Computed values

Within HSEsol, Zn2GeS4 (space group I-42m, tetragonal) is found to have a formation energy of -0.72 eV per atom. Hg2TeSe (space group P-4m2, tetragonal) was studied in r2SCAN+rVV10, where its formation energy equals -0.18 eV per atom. Experimentally, Al2La (Fd-3m) has a formation enthalpy of -36 kcal/mol, or -0.52 eV/atom (298 K). cubic Laves phase Al2La (space group Fd-3m, cubic) was studied in DFT (r2SCAN), where its formation energy equals -0.54 eV per atom. Within DFT (r2SCAN), FeSr2O4 (space group I4/mmm, tetragonal) is found to have a formation energy of -2.54 eV per atom. Pd6Ag5Ga (space group Immm) was studied in DFT (r2SCAN), where its formation energy equals -0.21 eV per atom. Within DFT (r2SCAN), Cd2BaO3 (space group Imm2, orthorhombic) is found to have a formation energy of -1.77 eV per atom. Within r2SCAN+rVV10, HgAg2SiSe3S (space group Cm, monoclinic) is found to have a formation energy of -0.32 eV per atom. Within DFT (r2SCAN), GaZn7Ca2 (space group P-4m2, tetragonal) is found to have a formation energy of -0.29 eV per atom. L12 Pd3Lu was studied in DFT (r2SCAN), where its formation energy equals -0.92 eV per atom. Within vdW-DF3-opt2, NiAs-type ScTe (space group P63/mmc) is found to have a formation energy of -1.22 eV per atom. In3Sc9O2 (space group P-3m1, trigonal) was studied in DFT (r2SCAN), where its formation energy equals -1.25 eV per atom. Zn2AcCa (space group Fm-3m, cubic) was studied in DFT (r2SCAN), where its formation energy equals -0.28 eV per atom. Within DFT (r2SCAN), L12 AuPd3 is found to have a formation energy of -0.06 eV per atom. Co3Na5F12 (space group P-1, triclinic) was studied in r2SCAN+U, where its formation energy equals -2.66 eV per atom. Hg3TeSe2 (space group Cc, monoclinic) was studied in r2SCAN+rVV10, where its formation energy equals -0.20 eV per atom. Ca2Li3SbO6 (space group Fddd, orthorhombic) was studied in DFT (r2SCAN), where its formation energy equals -2.39 eV per atom. Within DFT (r2SCAN), double perovskite BiLaSr2O6 is found to have a formation energy of -2.59 eV per atom. Within DFT (r2SCAN), YPt7Ge2 (space group I4/mmm) is found to have a formation energy of -0.71 eV per atom. MgCu2Li2Si4O12 (space group P-1, triclinic) was studied in r2SCAN+U, where its formation energy equals -2.59 eV per atom. O'3-NiNaO2 (space group C2/m, monoclinic) was studied in r2SCANh, where its formation energy equals -1.48 eV per atom. As measured, PbSe (Fm-3m) has a formation enthalpy of -102.9 kJ/mol (298 K). Within r2SCAN+rVV10, CsCl-type PbSe is found to have a formation energy of -0.43 eV per atom. Sc3GeTe2 (space group R-3m, rhombohedral) was studied in DFT (r2SCAN), where its formation energy equals -1.26 eV per atom. Within DFT (r2SCAN), Al10Si2O19 (space group Pm, monoclinic) is found to have a formation energy of -3.18 eV per atom. Sn12Pd4La (space group Im-3, cubic) was studied in DFT (r2SCAN), where its formation energy equals -0.35 eV per atom. Within r2SCAN+U, TaCuO3 (space group C2/m, monoclinic) is found to have a formation energy of -2.38 eV per atom. Within DFT (r2SCAN), InSbSe (space group Pm, monoclinic) is found to have a formation energy of -0.45 eV per atom. Rh2MgP (space group Cmcm, orthorhombic) was studied in DFT (r2SCAN), where its formation energy equals -0.74 eV per atom. Within DFT (r2SCAN), AuAgS (space group P2_1/m, monoclinic) is found to have a formation energy of -0.10 eV per atom. Within DFT (r2SCAN), CaMgF4 (space group C2/c) is found to have a formation energy of -4.00 eV per atom. GaIn3O6 (space group R-3, rhombohedral) was studied in r2SCAN+rVV10, where its formation energy equals -1.95 eV per atom. Within DFT (r2SCAN), CaGe4O9 (space group P321, trigonal) is found to have a formation energy of -2.03 eV per atom. Within DFT (r2SCAN), Hf2SbO2 (space group I4/mmm) is found to have a formation energy of -2.42 eV per atom.